Calculated properties

The Mg_Si-Ge_Si associate in beta-Si3N4 (space group No. 176) was studied in hybrid DFT (HSE06), where its complex binding energy for (Ge_Si–Mg_Si)[0] formed from Ge_Si[0] + Mg_Si[0] (> 0 is attractive) equals 0.11 eV and its complex binding energy for (Ge_Si–Mg_Si)[−] formed from Ge_Si[0] + Mg_Si[−] (> 0 is attractive) equals 0.00 eV.

Within PBE0, the Zn_Ga-Ge_Ga associate in β-Ga2O3 is found to have a complex binding energy for (Ge_Ga–Zn_Ga)[2+] formed from Ge_Ga[+] + Zn_Ga[+] (> 0 is attractive) of -0.14 eV, a complex binding energy for (Ge_Ga–Zn_Ga)[+] formed from Ge_Ga[+] + Zn_Ga[0] (> 0 is attractive) of 0.24 eV and a complex binding energy for (Ge_Ga–Zn_Ga)[0] formed from Ge_Ga[+] + Zn_Ga[−] (> 0 is attractive) of 0.51 eV.

Within DFT (r2SCAN), the Zn_Ga-C_As associate in CuAu-I ordered In0.5Ga0.5As (space group No. 115) (an ordered alloy) is found to have a complex binding energy for (C_As–Zn_Ga)[2−] formed from C_As[−] + Zn_Ga[−] (> 0 is attractive) of -0.39 eV.

Sc on Hf's site next to Ta on Hf's site in HfO2 (space group Pca21) was studied in hybrid DFT (HSE06) (remark: the host may rearrange around Sc_Hf(+1)), where its complex binding energy for Fermi level at the host's own trapped hole's level (> 0 is attractive) equals -0.11 eV.